First-principles data

Q: What does r²SCAN+D3(BJ) give for STeTi (Cm) (remark: doubtful: the cell and its end members may not have kept one structure)?
A: The mixing enthalpy with respect to R3m TiTe2 and R3m TiS2 is -12.69 meV per atom.

Task: estimate the rVV10 result for S5TeTi3 (Cm) (remark: doubtful: the cell and its end members may not have kept one structure).
Answer: mixing enthalpy with respect to R3m TiTe2 and R3m TiS2 -9.738 meV per atom